Simulation summary

We ran DFT (r2SCAN) on Ir2In5 in C2/c, monoclinic and found that its shortest nearest-neighbor distance is 2.679 Å. When Tl5BiSe4 in C2/m, monoclinic is calculated with hybrid DFT (HSE06), the shortest nearest-neighbor distance is 2.944 Å.